Computed values

## amorphous SiO2 with 4.1 OH per nm², reaction O-H* + Hf(MeCp)2Me2 → O-Hf(MeCp)2Me* + CH4 (Hf(MeCp)2Me2 = dimethylbis(methylcyclopentadienyl)hafnium) at a full inhibitor layer of bis(dimethylamino)dimethylsilane (bound by SiMe2(NMe2)2 + H* → SiC4H12N* + C2H7N; 2.1 per nm²), 1.45 nm² cell, gas at 10 Pa
transition-state theory on rev-vdW-DF2//r2SCAN+rVV10 results
remark: not checked against measurements; one patch of a glass that a learned potential made; the slab has a lower form; with estimated vibrations
log10 of net reaction events per site per second at 150 °C, disregarding competing reactions: -14.5
log10 of net reaction events per site per second at 250 °C, disregarding competing reactions: -12.3
log10 of net reaction events per site per second at 350 °C, disregarding competing reactions: -10.8

## amorphous In-Ga-Zn oxide (In:Ga:Zn = 1:1:2), H atom (neighbours Zn at 1.83 Å (which has 3 O), In at 1.88 Å (5 O); nearest O at 2.58 and 2.62 Å) at an O vacancy holding one H (charge 0; as H on metal; the missing O was bonded to 2 In and 2 Zn; nearest metals In at 1.9 Å, Zn at 2.0 Å, Zn at 2.2 Å, In at 2.7 Å and Zn at 3.5 Å)
r²SCAN results
remark: a learned potential made the glass; this form is never the stable one in HSE06
atomic s spin population ρ$_{s}$ in the PAW sphere: 0.016 electrons

## monoclinic HfO$_{2}$ in P2$_{1}$/c, monoclinic, silver atom occupying a hafnium lattice site (Ag$_\text{Hf}$), total magnetic moment 0 μB for q = -1 and 1 μB for q = -2
r²SCAN results
remark: the host also self-traps holes; such energies were too low in their lab check
classical (Franck-Condon) emission energy for radiative hole capture at charge -2: 0.61 eV
Franck-Condon photoionization energy for hole release from charge -1: 2.65 eV

## freestanding Ga$_{2}$O$_{3}$ membrane with (001) faces and 6 cation layers, taken from the β polymorph (C2/m), indexing cell 12.2 × 3.0 × 5.8 Å, surface cell 2×1, NH$_{3}$ coverage per face: 2 per 37 Å²
r2SCAN+rVV10 results
remark: not checked against measurements
surface stress along the 6.08 Å cell edge (tensile positive): -1.13 N/m
surface stress in the in-plane direction orthogonal to the 6.08 Å edge of the surface cell (positive values tensile): -1.17 N/m
abs. shear surface stress (along the 6.08 Å cell axis): 0.83 N/m

## a-InGaZnO$_{4}$ cooled at a rate of 3 × 10¹² K/s, O atom (bonded to 3 Ga; 3.71 Å from the defect) at an O vacancy holding one H (charge -1; as H on metal; the missing O was bonded to 1 In, 1 Ga and 2 Zn; nearest metals Ga at 1.7 Å, Zn at 1.9 Å, In at 2.4 Å, Zn at 2.5 Å and Ga at 3.5 Å)
r²SCAN results
remark: not checked against measurements; a learned potential made the glass; it may ionize in a larger cell; metals trap two of the electrons, and in HSE06 such forms are almost never as stable as charge +1; without the cell's charged background, about 0.2 eV higher per unit of positive charge; with the core hole its sign may differ
initial-state O 1s core-level binding energy shift relative to the O average in the defect-free film: 0.38 eV
O 1s binding energy shift in the initial-state approximation, relative to the same atom without the defect: -0.13 eV

## LaF3(0001), ligand transfer F* + Hacac → acac* + HF, which hands acac to a top La atom (originally bonded to 9 F), 1.33 nm² cell
RPBE//r2SCAN+rVV10 results
remark: r2SCAN+rVV10 missed its lab check on barriers; a higher saddle may lie on the way; a lower path may exist; other bonds change too; the product has a lower form
highest overall barrier between any state and a later state, with the desorption step counted: 1.32 eV

## wurtzite CdSe in P63mc, interstitial H, in the growth that favours it most, with chemical potentials relative to the elements of -0.71 eV for H
r2SCAN+rVV10 with HSE06 band edges results
remark: not checked against measurements
formation energy in the +1 charge state with the Fermi level at the valence band maximum: 0.59 eV
formation energy in the -1 charge state with the Fermi level at the valence band maximum: 3.74 eV
defect formation energy with E$_{F}$ halfway between the VBM and CBM: 1.39 eV

## N(CH$_{3}$)$_{2}$ adlayer on the Si-terminated NbSi$_{2}$ (10$\bar{1}$2) facet, surface cell area 1.53 nm²
r2SCAN+rVV10//rev-vdW-DF2 results
remark: not checked against measurements; the surface itself rearranges; a forced packing, past saturation
Ē_f per adsorbate (θ = 6.5 nm⁻², zero of energy: CH$_{4}$(g), NH$_{3}$(g), H$_{2}$(g)): 1.91 eV
Ē_f per adsorbate (θ = 7.2 nm⁻², zero of energy: CH$_{4}$(g), NH$_{3}$(g), H$_{2}$(g)): 2.36 eV

## RuAl in Pm-3m, randomly placed S atoms on Al sites, 6.1 per 100 lattice sites, or 12% of the Al sites
GGA-PBEsol results
d$_{min}$(S–S): 3.08 angstrom
closest S···Al contact: 2.79 angstrom
closest S···Ru contact: 2.26 angstrom
d$_{min}$(Al–Al): 2.76 angstrom
closest Al···Ru contact: 2.42 angstrom
d$_{min}$(Ru–Ru): 2.73 angstrom

## CH$_{3}$CH adsorbed on the Si-terminated HfSi(210) surface (b < c < a)
optB88-vdW//rev-vdW-DF2 results
remark: the same calculation in rev-vdW-DF2 missed its lab check
formation energy w.r.t. CH$_{4}$(g) + H$_{2}$(g): 1.02 eV

## gas-phase electron–PH(OH) collision process yielding the P(OH)⁺ fragment ion, a neutral H atom and 2 free electrons
ωB97M-V//ωB97X-D3(BJ) results
remark: not checked against measurements
thermochemical threshold at 0 K: 11.43 eV

## amorphous In-Ga-Zn oxide (In:Ga:Zn = 2:1:2), O atom (bonded to 2 In, 1 Ga and 1 Zn; 3.68 Å from the defect) at interstitial H (charge +1; as a hydroxyl; nearest metals Ga at 2.3 Å, Ga at 2.5 Å, Zn at 2.7 Å, Ga at 3.3 Å and In at 3.3 Å)
r²SCAN results
remark: such values missed their lab check; a learned potential made the glass; includes a lasting rearrangement of the glass
NQCC C_Q for ¹⁷O: 2.31 MHz
quadrupolar asymmetry: 0.47

## methyl-terminated OSG (SiCOH) with Me/Si ≈ 0.67 (Si$_{27}$C$_{18}$O$_{45}$H$_{54}$ cell), reaction Si-O + CH3OH → Si-OCH3 + H-O of one molecule with one Si-O bond, single reaction site picked for a low TS: breaking bond 1.63 Å, first shell of attacked Si 4 O, first shell of leaving O 2 Si, angle at leaving atom 134°
r2SCAN on r2SCAN+rVV10 geometries results
remark: the same calculation in r2SCAN+rVV10 missed its lab check on reaction energies; the glass is a bond-switching model
reaction energy relative to the gas-phase molecule and the pristine glass (negative = exothermic): -0.19 eV

## W(100) without adsorbates, one impact of a neutral 25 eV He atom, incident along the normal, on a line that passes 1.65 Å from W at the top and 1.80 Å from W at the top, slab at 0 K
r2SCAN molecular dynamics results
remark: one trajectory, not a mean
kinetic energy of the remaining atoms at the end of the simulation (104 fs): 1.32 eV
net potential energy gained by the end of the 104 fs simulation: 1.48 eV
final energy loss to the surrounding solid through damping after 104 fs: 0.09 eV

## N-site-doped GaN (P63mc, [O]/([O]+[N]) = 6.25%, N_O = 2.7×10²¹ cm⁻³), periodically repeated neutral dopants, lattice constants fixed at the undoped r2SCAN values, no SOC
TASK on r2SCAN geometries results
remark: the same calculation in HSE06 missed its lab check
electron optical mass parallel to c for the rigid-band host at equal carrier concentration: 0.557 m₀
free-carrier optical mass for light polarized perpendicular to c (rigid-band host, equal electron concentration): 0.629 m₀

## gaseous SbH2(NHMe), name: dihydrido(methylamido)antimony
binary-encounter-Bethe (BEB) theory on Hartree-Fock orbitals with an ωB97M-V threshold results
remark: not checked against measurements
Maxwellian-averaged ionization rate coefficient at an electron temperature of 2 eV: 5.1e-16 m³/s
Maxwellian-averaged ionization rate coefficient at an electron temperature of 3 eV: 3.4e-15 m³/s
Maxwellian-averaged ionization rate coefficient at an electron temperature of 5 eV: 1.9e-14 m³/s
Maxwellian-averaged ionization rate coefficient at an electron temperature of 10 eV: 8.5e-14 m³/s

## clean Au(111) single-crystal surface, ordered monolayer of the phosphonic acid C6H7O3P (R-PO(OH)2 → RPO3H* + ½ H2, R = phenyl)
rev-vdW-DF2 results
remark: this kind of calculation missed its lab check; without the herringbone reconstruction
packing density with the lowest energy per molecule among 3.43, 3.92 and 4.58: 4.58 molecules/nm²

## SiO$_{2}$ on fully strained Si$_{0.75}$Ge$_{0.25}$(110) (a$_{∥}$ = a_Si), Si dangling bond (backed by three Si, a centre of the Pb family) near the interface, 1.0 Å from interface 1 on the Si$_{0.75}$Ge$_{0.25}$ side
TASK results
remark: one site in one model; the same calculation in HSE06 failed its lab check on Si and SiC
thermodynamic charge-state transition energy (0/-1) from the valence band top of Si$_{0.75}$Ge$_{0.25}$: 0.39 eV

## *CH$_{3}$CH$_{2}$OH → *CH$_{3}$CHOH + *H over Ru(0001)
harmonic transition-state theory on optB88-vdW//rev-vdW-DF2 results
remark: the same calculation in rev-vdW-DF2 missed its lab check on barriers
log₁₀ of the forward rate constant k$_{f}$ (s⁻¹) at 200 °C: 5.6
log₁₀ of the forward rate constant k$_{f}$ (s⁻¹) at 300 °C: 6.8
log₁₀ of the forward rate constant k$_{f}$ (s⁻¹) at 400 °C: 7.6
log10 of the backward rate constant in site⁻¹ s⁻¹ at 300 °C and unit coverages: 6.1
log10 of the fraction of gas-phase collisions with the surface that lead to reaction at 300 °C: -2.2

## reaction of the HF$_{2}$⁻ anion with Si(OSiH$_{3}$)(OH)$_{2}$–OH (model compound for SiO$_{2}$) that cleaves the Si–O linkage in water, extra explicit waters: 3, etchant: 1 M, mechanism: associative
DLPNO-CCSD(T)/CBS//B3LYP-D4 plus ωB97M-V/SMD solvation results
remark: this method missed its lab check
ΔG$_{RC}$ relative to isolated reactants (T = 25 °C): 7.5 kJ/mol
activation free energy ΔG‡ from the isolated reactants to TS1 at 25 °C (H transfer with formation of the Si-F bond): 56.0 kJ/mol
Gibbs free energy at 25 °C of adduct intermediate Int1 referenced to the infinitely separated reactants: 29.9 kJ/mol
Gibbs free energy of TS2 (2 H transfers) relative to the separated reactants at 25 °C: 47.7 kJ/mol
Gibbs free energy of the second intermediate (adduct) relative to the separated reactants at 25 °C: 30.4 kJ/mol
TS3 free energy vs. free reactants (Si-O bond rupture, 25 °C): 33.0 kJ/mol

## nickel-doped ZrO$_{2}$ in the polar Pca2_1 phase, Ni on 6.25% of cation sites with compensating V_O on 3.12% of O sites, fully relaxed Zr$_{30}$Ni$_{2}$O$_{62}$ supercell, one special quasi-random structure
DFT-LDA results
remark: not checked against measurements
computed E$_{g}$ (counting any defect levels): 0.5 eV

## amorphous AlN, one H2 molecule
rev-vdW-DF2 on r2SCAN+rVV10 geometries results
remark: not checked against measurements; a learned potential made the glass; for the intact gas, which may also react with the glass
solution energy E$_{sol}$ at the lowest-energy site (gas-phase reference, negative = bound, median over 5 simulation cells): 0.61 eV

## Fe:Hf$_{0.5}$Zr$_{0.5}$O$_{2}$ in the antipolar Pbca phase, 6.25 cation% Fe, with compensating V_O on 1.56% of O sites, fully relaxed Hf$_{15}$Zr$_{15}$Fe$_{2}$O$_{63}$ supercell, one special quasi-random structure
r2SCAN+rVV10 results
ECN(Fe): 5.7
mean interatomic distance from Fe to its bonded neighbors: 2.060 angstrom
ECN(Hf): 6.7
mean interatomic distance from Hf to its bonded neighbors: 2.126 angstrom
ECN(Zr): 6.8
mean interatomic distance from Zr to its bonded neighbors: 2.149 angstrom

## EtSH adsorbed on hydroxylated wurtzite ZnO(10-10), with 3.0 terminal OH, 3.0 bridging OH and 3.0 H2O per nm², coverage 0.75 × 10¹⁴ cm⁻², molecular state
r2SCAN+rVV10 results
remark: at best metastable, as a reacted form is lower in r2SCAN+rVV10
q$_{ads}$ (Bader, net): 0.01 e
change in vacuum level on adsorption: -0.09 eV